HfSnPtS6 (P-31c)
functional: GLLB-SC
calculated band gap: 2.40 eV

KAlSe2 (I-42d), at 6 GPa
functional: MN15
calculated band gap: 5.15 eV

famatinite-type Cu3AsSe4, +1.5% biaxial strain parallel to (110)
functional: PBEsol+D3(BJ)
calculated band gap: 0.00 eV
experiment: unstrained Cu3AsSe4 (I-42m): band gap = 0.88 eV (298 K)

In2B2N3As (Imm2)
functional: HSEsol
calculated band gap: 0.68 eV

TiSn2S6 (P-31m)
functional: HSEsol
calculated band gap: 0.88 eV

Hg5CrNi2O8 (P4/mmm)
functional: PBEsol+DMFT
calculated band gap: 0.00 eV

Fe2Pd3Ni3 (Pmmm), -2% biaxial strain parallel to (001)
functional: HISS
calculated band gap: 0.00 eV

Ba3Pd2Cd2 (Immm)
functional: DFT (LDA)
calculated band gap: 0.00 eV